Simulation summary

isolated slab with 5 metal-atom layers built from bulk P42/nmc HfO2 in the (101) orientation, indexed on a 3.6 × 3.6 × 5.2 Å cell, with 4 × (O added as a peroxide) on each face per 45 Å² cell by LDA on r2SCAN+rVV10 geometries (remark: not checked against measurements) => energy of the crystal that it was cut from relative to the bulk monoclinic (P21/c) phase 114.6 meV per cation
substitutional Al on Si sites at the (112)[1-10] symmetric tilt grain boundary of C11b-WSi2, one solute atom per 0.82 nm² by DFT (PBEsol) (remark: not checked against measurements) => segregation energy from a substitutional site in bulk WSi2 (negative if bound) (most stable site) -0.08 eV
ScRhSi (#62), r2SCAN structure, axes b < a < c by PBEsol + Boltzmann transport with a constant relaxation time (remark: the same calculation in r2SCAN missed its lab check on Hall coefficients for a constant mean free path; the mean Hall coefficient's sign depends on the scattering that is assumed) => ordinary weak-field Hall coefficient at 295 K (negative if electron-like) (field along a) 1.61 ×10⁻¹⁰ m³/C, ordinary weak-field Hall coefficient at 295 K (negative if electron-like) (field along b) 0.959 ×10⁻¹⁰ m³/C, ordinary weak-field Hall coefficient at 295 K (negative if electron-like) (field along c) -3.28 ×10⁻¹⁰ m³/C, ordinary weak-field Hall coefficient at 295 K (negative if electron-like) (averaged over directions) -0.238 ×10⁻¹⁰ m³/C
Si, interstitial vanadium atom, charge +1, spin 2, about D2d symmetry, nucleus: Si with 4 Si at 2.35 to 2.36 Å, 4.52 Å from the atom with the most spin, mean of 8 alike by PBEsol on HSE06 geometries (remark: the ground state is unsure; not a gapped ground state in this method) => net spin on the atom (in its Voronoi cell) 0.010 electrons
gaseous Te(iPr), name: isopropyltellurium by binary-encounter-Bethe (BEB) theory on Hartree-Fock orbitals with an ωB97M-V threshold (remark: not checked against measurements; a structure keeps a stray imaginary mode) => total electron-impact ionization cross section at 10 eV 0.677 Å², total electron-impact ionization cross section at 12 eV 1.76 Å², total electron-impact ionization cross section at 15 eV 3.37 Å², total electron-impact ionization cross section at 20 eV 6.33 Å², total electron-impact ionization cross section at 30 eV 10.3 Å², total electron-impact ionization cross section at 50 eV 13.1 Å²
isolated neutral Ar–Ge atom pair, lowest electronic state found, relative to the separate atoms by scalar-relativistic ωB97M-V (remark: not checked against measurements) => interaction energy (0.5 Å apart) 1123.1 eV, interaction energy (0.6 Å apart) 608.8 eV, interaction energy (0.7 Å apart) 356.9 eV, interaction energy (0.8 Å apart) 225.3 eV, interaction energy (0.9 Å apart) 149.1 eV, interaction energy (1 Å apart) 100.7 eV
RhF5(ads) → RhF4(ads) + F(ads) on Si-terminated RhSi(011) (MnP type, axes b < a < c) by harmonic transition-state theory on rev-vdW-DF2 (remark: this method missed its lab check on barriers; the saddle is mainly another motion than the bond's breaking; further bonds break past the saddle) => log10 of the forward rate constant in s⁻¹ (200 °C) 11.7, log10 of the forward rate constant in s⁻¹ (300 °C) 11.8, log10 of the forward rate constant in s⁻¹ (400 °C) 11.9, log10 of the backward rate constant in s⁻¹ (300 °C, per site at unit coverages) -8.1
TiN(111), with a full layer of O in the places of the next N, and H on one O in three, reaction O-H* + Ru(EtCp)2 → O-Ru(EtCp)* + EtCpH (Ru(EtCp)2 = bis(ethylcyclopentadienyl)ruthenium), 0.93 nm² cell, gas at 10 Pa by transition-state theory on optB88-vdW//r2SCAN+rVV10 (remark: r2SCAN+rVV10 missed its lab check on sticking probabilities; a higher saddle may lie on the way; crowded by its periodic images; the path was followed in a higher electronic state; the saddle covers only part of the step) => Arrhenius activation energy of the reaction from the adsorbed state (250 °C) 1.96 eV, log10 of the rate constant of the reaction from the adsorbed state in s⁻¹ (250 °C) -5.9, log10 of the reverse rate constant in s⁻¹ (250 °C) 9.8, log10 of the reaction probability per collision (250 °C) -10.8
TiSi2 (#70), vacancy-mediated Ge diffusion, on Si's site, paired with a vacancy of Si, axes a < b < c by optB86b-vdW on r2SCAN geometries (remark: not checked against measurements; activation energies built on it missed their lab check) => migration barrier (within the (001) plane) 0.53 eV, upper bound on the migration barrier (in all three dimensions) 0.72 eV, top of the highest hop in which the guest moves (above the lowest guest-vacancy pair) 0.40 eV
gaseous RhBr(CO)3, name: bromotricarbonylrhodium by ωB97M-V//ωB97X-D3(BJ) => root-mean-square radius of the extra electron's orbital in the relaxed anion 2.1 Å
gas-phase reaction Al(CH3CH(CH2)CH3)2(MeCp) → AlH(CH3CH(CH2)CH3)(MeCp) + CH3C(CH2)CH3 by transition-state theory on PBE0-D3(BJ) with Lindemann falloff (remark: the same calculation in ωB97M-V missed its lab check on main-group rates) => log10 of the rate constant in s⁻¹ (300 °C, in 100 Pa of N2) 0.7
θ-Al2O3 (C2/m), interstitial H next to interstitial H, charge 0, Cs symmetry, local vibrational mode: the 3rd highest of 5, a rattling of H2 mixed with its rotation, which is far from harmonic by r2SCAN meta-GGA => share of the mode's kinetic energy (on one of the defect's two H) 0.93
the gas-phase dissociative ionization e⁻ + SiPh(OMe) → SiPh⁺ + OCH3 + 2 e⁻ by CCSD(T)//ωB97X-D3(BJ) (remark: not checked against measurements) => thermochemical threshold energy at 0 K 11.34 eV
NbSi2 (#181), (10-10) face, outer planes as cut: Si/Si2/Nb/Si2 at depths of 0.0/0.7/1.3/2.0 Å by rev-vdW-DF2 (remark: not checked against measurements) => work function 4.82 eV [experimental value: NbSi2 (P6222): work function 4.19 eV (298 K)]
polar orthorhombic Hf0.5Zr0.5O2 (space group 29) with a cation-site Ti fraction of 6.25%, clamped to the polar phase's (111) plane at 0% biaxial strain, in its own lowest orientation, one quasi-random Hf15Zr15Ti2O64 cell by HSE06 on r2SCAN+rVV10 geometries (remark: not checked against measurements) => energy relative to the polar Pca21 film 0.0 meV per formula unit
an isolated pair of neutral Se and Re atoms, lowest electronic state found, relative to the separate atoms by scalar-relativistic PBE0 (remark: not checked against measurements; lacks spin-orbit coupling, which matters here) => interaction energy (1 Å apart) 199.2 eV, interaction energy (1.1 Å apart) 125.9 eV, interaction energy (1.2 Å apart) 80.03 eV, interaction energy (1.3 Å apart) 50.27 eV, interaction energy (1.4 Å apart) 30.51 eV, interaction energy (1.5 Å apart) 17.75 eV
bare Ru(0001), reaction RuO4 → RuO3* + O* at a full inhibitor layer of butyl(dimethylamino)dimethylsilane (bound by SiMe2(nBu)(NMe2) → SiC8H20N* + ½ H2; 1.9 per nm²), 1.57 nm² cell, gas at 10 Pa by transition-state theory on r2SCAN+rVV10 (remark: not checked against measurements; an unconfirmed saddle; the inhibitors move aside, over an unknown barrier; with estimated vibrations) => log10 of the reverse rate constant in s⁻¹ (250 °C) 10.4, log10 of the reaction probability per collision (250 °C) 0.0
amorphous InGaZnO4, O atom (bonded to 2 In, 1 Ga and 1 Zn; to 1 In, 1 Ga and 1 Zn without the defect; 2.61 Å from the defect) at an O vacancy holding one H (charge +1; as H on metal; the missing O was bonded to 2 In and 1 Zn; nearest metals In at 2.1 Å, In at 2.1 Å, Zn at 2.3 Å, Ga at 2.9 Å and Zn at 3.1 Å) by LAK on r2SCAN geometries (remark: such values missed their lab check; a learned potential made the glass; the structure isn't a minimum in HSE06) => quadrupole coupling C_Q of ¹⁷O 2.17 MHz
4H-SiC (space group P6₃mc) in which Al replaces 2.08% of the Si atoms (1.0×10²¹ cm⁻³), periodic array of neutral dopants, site beside 4 C (hexagonal), at the undoped r2SCAN lattice, a competing form, moved to the site beside 4 C (quasi-cubic), site symmetry 3m by r2SCAN meta-GGA (remark: not checked against measurements) => energy relative to the preferred form with site symmetry 3m 0.01 eV, mean nearest-neighbor distance of Al 1.975 Å, shortest nearest-neighbor distance of Al 1.974 Å, longest nearest-neighbor distance of Al 1.979 Å, displacement of Al from the lattice site 0.01 Å
bare WC(0001), ending in W, reaction MoCl5 → MoCl4* + Cl* at a full inhibitor layer of aniline (bound by aniline → C6H6N* + ½ H2; 3.4 per nm²), 0.88 nm² cell by r2SCAN+rVV10 (remark: not checked against measurements; other bonds change too) => reaction energy (from the separated reactants to the adsorbed products) -4.55 eV
amorphous Si3N4 with 4.3 NH2 and 4.3 NH per nm², reaction N-H* + MoO2Br2 → N-MoO2Br* + HBr at a full inhibitor layer of acetylacetone (enol) (bound by Hacac + NH2* → C5H7O2* + NH3; 3.4 per nm²), 1.16 nm² cell by r2SCAN+rVV10 (remark: not checked against measurements; its edge-sharing tetrahedra may be unusually reactive; one patch of a glass that a learned potential made; other bonds change too; the slab has a lower form) => reaction energy (from the separated reactants to the adsorbed products) 0.07 eV
clean (0001) surface of cobalt, surface Co atom (bonded to 9 Co, and to C and O of the adsorbate; 0.1 Å above the adsorbate-free surface's top heavy atom) beside intact adsorbed MeCHO, coverage 1.19 per nm² by RPBE ΔSCF on r2SCAN+rVV10 geometries (remark: its calibration, in a metal, may not carry over; about the mean of a spin-split line) => core-level Co 2p3/2 binding energy (from the Fermi level, calibrated to one measured line) 778.29 eV
cleavage of the Si–O bond by HF in water for the Si(OSiH3)2(OH)-OSiH3 cluster model of SiO2, 3 further explicit waters, etchant at 1 mol/L, associative path by ωB97M-V/SMD//B3LYP-D4 (remark: this method missed its lab check) => electronic energy of the reactant complex relative to the separated reactants -28.9 kJ/mol, electronic energy of the first transition state relative to the separated reactants (Si-F forms and 2 H transfers) -10.1 kJ/mol, electronic energy of the first intermediate relative to the separated reactants (adduct) -29.4 kJ/mol, electronic energy of the second transition state relative to the separated reactants (H transfer) -21.3 kJ/mol, electronic energy of the second intermediate relative to the separated reactants (adduct) -27.7 kJ/mol, electronic energy of the third transition state relative to the separated reactants (Si-O breaks) -25.2 kJ/mol
one H2O molecule on free-standing monolayer h-BN with a triangular nine-atom hole (six B and three N) whose 9 rim atoms each carry one H by rev-vdW-DF2 on r2SCAN+rVV10 geometries (remark: r2SCAN+rVV10 missed its lab check on the few such cases measured; the top lies outside the opening, and another way may avoid it; partly strain, at r2SCAN+rVV10's lattice constant; only a gas that has settled in a well meets a barrier) => energy relative to the free gas (at the transition state for passing through) -0.28 eV